Simulation summary

HSE06+D3 predicts that Hf1 Pb2 Se4 in Pbam, no. 55 has a volume of 27 Å³/atom.
DFT (r2SCAN) gives Mo1 P2 V1 in Imm2, no. 44 a net moment of 0.0 μB/atom.
DFT (r2SCAN) gives Sr3Sc2O5Cl2 in I4/mmm a density of 4.20 g/cm³, an energy above competing phases of -2 meV/atom and a cohesive energy of 5.87 eV/atom.
DFT (r2SCAN) gives Ba1 I1 Sb1 Sr1 in R3m, no. 160 a density of 4.54 g/cm³ and a cohesive energy of 3.54 eV/atom.